one Ta atom on defect-free freestanding single-layer GaSe by rev-vdW-DF2 on r2SCAN+rVV10 geometries (remark: the same calculation in r2SCAN+rVV10 missed its lab check; a lower state that displaces an atom of the sheet isn't counted) -> −ΔE$_{ads}$ at the most stable site, relative to the free atom 4.66 eV
one Hf atom on free-standing monolayer 1H-WS2 with two neighbouring S vacancies in the upper face by r2SCAN+rVV10 (remark: this method missed its lab check) -> −ΔE$_{ads}$ at the most stable site, relative to the free atom 6.57 eV, E$_{TS}$ − E$_{free}$ atom for penetration through the sheet -1.98 eV, energy at the most stable site relative to bulk Hf 0.11 eV, energy of the penetration transition state referenced to bulk Hf 4.71 eV, energy at the most stable site relative to an adatom on the pristine sheet -4.40 eV, ΔE$_{TS}$ for passing through the sheet (ref. adatom on pristine sheet) 0.19 eV
single Pt adatom on free-standing pristine monolayer 1H-MoS$_2$ under 4% biaxial tensile strain by HSE06+rVV10 on r2SCAN+rVV10 geometries (remark: the same calculation in r2SCAN+rVV10 missed its lab check) -> −ΔE$_{ads}$ at the most stable site, relative to the free atom 3.16 eV, E$_{TS}$ − E$_{free}$ atom for penetration through the sheet -1.39 eV
one Cu adatom on free-standing monolayer h-BN with a tetravacancy (one N and its three neighbours removed) with O substituted at all 6 rim sites by r2SCAN+rVV10 (remark: this method missed its lab check) -> −ΔE$_{ads}$ at the most stable site, relative to the free atom 0.52 eV, E$_{TS}$ − E$_{free}$ atom for penetration through the sheet 0.03 eV, energy at the most stable site relative to bulk Cu 3.62 eV, energy of the penetration transition state referenced to bulk Cu 4.17 eV, energy at the most stable site relative to an adatom on the pristine sheet 0.06 eV, ΔE$_{TS}$ for passing through the sheet (ref. adatom on pristine sheet) 0.61 eV
one Zr atom on suspended single-layer 1T-HfS$_2$ with a closest-spaced pair of V_S, one per face by RPBE on r2SCAN+rVV10 geometries (remark: the same calculation in r2SCAN+rVV10 missed its lab check; includes a lasting relaxation of the sheet; a site away from the opening is lower) -> −ΔE$_{ads}$ at the most stable site, relative to the free atom 5.13 eV, energy at the most stable site relative to an adatom on the pristine sheet -0.51 eV
Al (space group Fm$\bar{3}$m), interstitial O paired with Ti substituting for Al, 108-site cell, d$_{pair}$ = 2.04 Å, 3 host neighbors in common, CN(O–Al) = 3 by RPBE on rescaled r2SCAN geometries (remark: not checked against measurements; takes r2SCAN's k-mesh correction, which is too large for this functional; the interaction reaches far, so further shells and periodic images may matter) -> E$_b$ (positive if bound) -0.145 eV
single Zn atom on unsupported graphene with a six-carbon hole (one ring) functionalized with H, one per rim atom on all 6 rim atoms by r2SCAN+rVV10 (remark: this method missed its lab check) -> −ΔE$_{ads}$ at the most stable site, relative to the free atom 0.20 eV, E$_{TS}$ − E$_{free}$ atom for penetration through the sheet 1.75 eV, energy at the most stable site relative to bulk Zn 1.49 eV, energy of the penetration transition state referenced to bulk Zn 3.43 eV, energy at the most stable site relative to an adatom on the pristine sheet -0.05 eV, ΔE$_{TS}$ for passing through the sheet (ref. adatom on pristine sheet) 1.89 eV
free-standing monolayer 1H-MoS$_2$ at 2% biaxial tension with two S vacancies, one in each face and as close as possible, plus one adsorbed Ni atom by HSE06+rVV10 on r2SCAN+rVV10 geometries (remark: the same calculation in r2SCAN+rVV10 missed its lab check) -> −ΔE$_{ads}$ at the most stable site, relative to the free atom 3.48 eV, energy at the most stable site relative to an adatom on the pristine sheet -1.10 eV
one O atom + pristine monolayer graphene (free-standing) by r2SCAN+rVV10 (remark: barely checked against measurements) -> energy required to remove the atom from its most stable site to the free-atom state 1.79 eV, energy relative to ½ O2 (at its deepest site) 1.01 eV
CuAl2 (space group I4/mcm), N-N pair (interstitial N), θ phase structure, 96-site supercell, 4.37 Å apart, sharing no host neighbours, each N beside 4 Al by PBEsol on rescaled r2SCAN geometries (remark: not checked against measurements) -> E$_b$ (positive if bound) -0.025 eV
single Cr atom on freestanding monolayer h-BN with a divacancy by r2SCAN+rVV10 (remark: this method missed its lab check) -> −ΔE$_{ads}$ at the most stable site, relative to the free atom 6.69 eV, E$_{TS}$ − E$_{free}$ atom for penetration through the sheet -6.52 eV, energy at the most stable site relative to bulk Cr -2.94 eV, energy of the penetration transition state referenced to bulk Cr -2.77 eV, energy at the most stable site relative to an adatom on the pristine sheet -6.43 eV, ΔE$_{TS}$ for passing through the sheet (ref. adatom on pristine sheet) -6.26 eV
one Co atom on suspended single-layer 1H-MoSe$_2$ with two adjacent Se2 double vacancies, each an empty column by RPBE on r2SCAN+rVV10 geometries (remark: the same calculation in r2SCAN+rVV10 missed its lab check) -> −ΔE$_{ads}$ at the most stable site, relative to the free atom 3.77 eV, E$_{TS}$ − E$_{free}$ atom for penetration through the sheet -2.22 eV, energy at the most stable site relative to an adatom on the pristine sheet -2.19 eV, ΔE$_{TS}$ for passing through the sheet (ref. adatom on pristine sheet) -0.64 eV
single Sn atom on free-standing graphene with a double vacancy in its 555-777 reconstruction by rev-vdW-DF2 on r2SCAN+rVV10 geometries (remark: the same calculation in r2SCAN+rVV10 missed its lab check) -> −ΔE$_{ads}$ at the most stable site, relative to the free atom 2.37 eV, E$_{TS}$ − E$_{free}$ atom for penetration through the sheet 5.06 eV, energy at the most stable site relative to an adatom on the pristine sheet -1.90 eV, ΔE$_{TS}$ for passing through the sheet (ref. adatom on pristine sheet) 5.53 eV
single Ti atom on bicrystalline freestanding monolayer h-BN, 21.8° tilt boundary, 5-7 ring structure with N-N bonds by rev-vdW-DF2 on r2SCAN+rVV10 geometries (remark: the same calculation in r2SCAN+rVV10 missed its lab check) -> −ΔE$_{ads}$ at the most stable site, relative to the free atom 3.64 eV, energy at the most stable site relative to an adatom on the pristine sheet -2.73 eV
one Sb atom on a free-standing InSe monolayer missing one Se atom from its upper face by RPBE on r2SCAN+rVV10 geometries (remark: the same calculation in r2SCAN+rVV10 missed its lab check; may not be converged) -> −ΔE$_{ads}$ at the most stable site, relative to the free atom 1.80 eV, E$_{TS}$ − E$_{free}$ atom for penetration through the sheet 0.54 eV, energy at the most stable site relative to an adatom on the pristine sheet -1.89 eV, ΔE$_{TS}$ for passing through the sheet (ref. adatom on pristine sheet) 0.45 eV
single Fe atom on freestanding monolayer h-BN with a divacancy by r2SCAN+rVV10 (remark: this method missed its lab check) -> −ΔE$_{ads}$ at the most stable site, relative to the free atom 7.75 eV, E$_{TS}$ − E$_{free}$ atom for penetration through the sheet -7.59 eV, energy at the most stable site relative to bulk Fe -2.87 eV, energy of the penetration transition state referenced to bulk Fe -2.71 eV, energy at the most stable site relative to an adatom on the pristine sheet -7.36 eV, ΔE$_{TS}$ for passing through the sheet (ref. adatom on pristine sheet) -7.20 eV
one indium atom on free-standing graphene with a six-atom hole (one ring) whose 6 rim atoms are replaced by nitrogen by r2SCAN+rVV10 (remark: this method missed its lab check) -> −ΔE$_{ads}$ at the most stable site, relative to the free atom 3.96 eV, E$_{TS}$ − E$_{free}$ atom for penetration through the sheet -3.65 eV, energy at the most stable site relative to bulk In -1.32 eV, energy of the penetration transition state referenced to bulk In -1.01 eV, energy at the most stable site relative to an adatom on the pristine sheet -3.02 eV, ΔE$_{TS}$ for passing through the sheet (ref. adatom on pristine sheet) -2.71 eV
one H atom on freestanding N-doped porous graphene (one C₆ ring removed, N substituting for the 6 rim atoms) by HSE06-D3(BJ) on r2SCAN+rVV10 geometries (remark: barely checked against measurements) -> energy required to remove the atom from its most stable site to the free-atom state 3.35 eV, energy relative to ½ H2 (at its deepest site) -1.09 eV, energy relative to an adatom on the pristine sheet (at its deepest site) -2.58 eV
lone Ag atom on a substrate-free pristine 1T-PtS$_2$ single layer by RPBE on r2SCAN+rVV10 geometries (remark: the same calculation in r2SCAN+rVV10 missed its lab check) -> −ΔE$_{ads}$ at the most stable site, relative to the free atom 0.52 eV
lone Ru atom on a substrate-free pristine 1T-PtS$_2$ single layer by rev-vdW-DF2 on r2SCAN+rVV10 geometries (remark: the same calculation in r2SCAN+rVV10 missed its lab check; may not be converged) -> −ΔE$_{ads}$ at the most stable site, relative to the free atom 4.63 eV, E$_{TS}$ − E$_{free}$ atom for penetration through the sheet -2.64 eV
one Zn atom on defect-free freestanding single-layer GaS by r2SCAN+rVV10 (remark: this method missed its lab check) -> −ΔE$_{ads}$ at the most stable site, relative to the free atom 0.12 eV, E$_{TS}$ − E$_{free}$ atom for penetration through the sheet 1.68 eV, energy at the most stable site relative to bulk Zn 1.57 eV, energy of the penetration transition state referenced to bulk Zn 3.37 eV
lone Sn atom on a substrate-free pristine 1T-TiS$_2$ single layer by RPBE on r2SCAN+rVV10 geometries (remark: the same calculation in r2SCAN+rVV10 missed its lab check) -> −ΔE$_{ads}$ at the most stable site, relative to the free atom 2.89 eV, E$_{TS}$ − E$_{free}$ atom for penetration through the sheet 1.19 eV
one Ga atom on defect-free freestanding single-layer InSe by r2SCAN+rVV10 (remark: this method missed its lab check; may not be converged) -> −ΔE$_{ads}$ at the most stable site, relative to the free atom 1.03 eV, E$_{TS}$ − E$_{free}$ atom for penetration through the sheet 0.08 eV, energy at the most stable site relative to bulk Ga 2.00 eV, energy of the penetration transition state referenced to bulk Ga 3.11 eV
single Ti atom on free-standing ML 1H-WS$_2$ with one empty S column by rev-vdW-DF2 on r2SCAN+rVV10 geometries (remark: the same calculation in r2SCAN+rVV10 missed its lab check) -> −ΔE$_{ads}$ at the most stable site, relative to the free atom 4.81 eV, E$_{TS}$ − E$_{free}$ atom for penetration through the sheet -0.46 eV, energy at the most stable site relative to an adatom on the pristine sheet -2.64 eV, ΔE$_{TS}$ for passing through the sheet (ref. adatom on pristine sheet) 1.71 eV
Au adatom on monolayer 1H-MoS$_2$ (free-standing, one S vacancy in the upper face) under 2% biaxial tension by RPBE on r2SCAN+rVV10 geometries (remark: the same calculation in r2SCAN+rVV10 missed its lab check) -> −ΔE$_{ads}$ at the most stable site, relative to the free atom 2.15 eV, E$_{TS}$ − E$_{free}$ atom for penetration through the sheet 3.05 eV, energy at the most stable site relative to an adatom on the pristine sheet -1.80 eV, ΔE$_{TS}$ for passing through the sheet (ref. adatom on pristine sheet) 3.40 eV
single Nb atom on suspended 1H-MoS$_2$ monolayer with a 21.8° 5-7 tilt grain boundary having Mo-Mo bonds by RPBE on r2SCAN+rVV10 geometries (remark: the same calculation in r2SCAN+rVV10 missed its lab check) -> −ΔE$_{ads}$ at the most stable site, relative to the free atom 5.82 eV, E$_{TS}$ − E$_{free}$ atom for penetration through the sheet -4.58 eV, energy at the most stable site relative to an adatom on the pristine sheet -3.66 eV, ΔE$_{TS}$ for passing through the sheet (ref. adatom on pristine sheet) -2.42 eV
Pt adatom on free-standing 1H-WSe$_2$ monolayer with a WSe_3 vacancy cut from the upper face, one W removed with three of its Se neighbours by HSE06+rVV10 on r2SCAN+rVV10 geometries (remark: the same calculation in r2SCAN+rVV10 missed its lab check) -> −ΔE$_{ads}$ at the most stable site, relative to the free atom 6.48 eV, energy at the most stable site relative to an adatom on the pristine sheet -3.90 eV
single Zn atom on freestanding pristine monolayer MoSe$_2$ in the 1H phase by rev-vdW-DF2 on r2SCAN+rVV10 geometries (remark: the same calculation in r2SCAN+rVV10 missed its lab check) -> −ΔE$_{ads}$ at the most stable site, relative to the free atom 0.15 eV, E$_{TS}$ − E$_{free}$ atom for penetration through the sheet 3.63 eV
Cu (space group Fm-3m), O-S pair (interstitial O and S on Cu's site), 108-site supercell, 3.85 Å apart, sharing 1 host neighbour, O beside 6 Cu by RPBE on rescaled r2SCAN geometries (remark: not checked against measurements) -> E$_b$ (positive if bound) 0.008 eV
lone Cu atom on a substrate-free pristine 1T-PtS$_2$ single layer by HSE06+rVV10 on r2SCAN+rVV10 geometries (remark: the same calculation in r2SCAN+rVV10 missed its lab check) -> −ΔE$_{ads}$ at the most stable site, relative to the free atom 1.75 eV, E$_{TS}$ − E$_{free}$ atom for penetration through the sheet 0.76 eV
lone Co atom on a substrate-free pristine 1T-PtSe$_2$ single layer by RPBE on r2SCAN+rVV10 geometries (remark: the same calculation in r2SCAN+rVV10 missed its lab check) -> −ΔE$_{ads}$ at the most stable site, relative to the free atom 1.83 eV, E$_{TS}$ − E$_{free}$ atom for penetration through the sheet -0.81 eV
single Sn atom on free-standing ML 1H-MoS$_2$ with one empty S column by rev-vdW-DF2 on r2SCAN+rVV10 geometries (remark: the same calculation in r2SCAN+rVV10 missed its lab check) -> −ΔE$_{ads}$ at the most stable site, relative to the free atom 3.02 eV, energy at the most stable site relative to an adatom on the pristine sheet -1.81 eV